Simulation summary

OH-covered a-InGaZnO₄ with 6.9 OH nm⁻², reaction O-TiCl3* + H2O → O-TiCl2(OH)* + HCl (co-reactant's ligand exchange; following O-H* + TiCl4 → O-TiCl3* + HCl; the grafted Ti is bonded to one O and one OH of the surface), periodic surface cell, 1.16 nm² by r2SCAN+rVV10 (remark: one patch of a glass that a learned potential made) → new Ti-O bond length in the product 2.00 Å
α-quartz SiO₂ in P3₂21, Si-site Cr (Cr(Si)), energetically preferred configuration in each charge state by HSE06 (remark: the supercell may bias an open shell's anisotropy; not checked against measurements) → algebraically smallest eigenvalue of P_ij, the elastic dipole tensor, in the 0 charge state (positive if the crystal expands) 0.0 eV, P_2 (q = 0), elastic dipole tensor eigenvalue with P_1 ≤ P_2 ≤ P_3 (positive for expansion) 1.0 eV, highest principal component of the elastic dipole tensor, P_max (charge state 0, positive for expansion of the host) 2.6 eV